Calculated properties

| formula | system | functional | remark | NQCC C_Q for ¹⁷O [MHz] | electric-field-gradient (EFG) asymmetry η |
|---|---|---|---|---|---|
| low-density non-crystalline InGaZnO4 (mass density 4.75 g/cm³) | O atom (bonded to 1 In and 2 Zn; 3.47 Å from the defect) at an O vacancy holding two H (charge 0; as two H on metals; the missing O was bonded to 2 In, 1 Ga and 1 Zn; nearest metals In at 2.0 Å, Ga at 2.3 Å, In at 2.5 Å, Zn at 2.5 Å and Zn at 3.4 Å) | DFT (r2SCAN) | such values missed their lab check; a learned potential made the glass | 6.02 | 0.34 |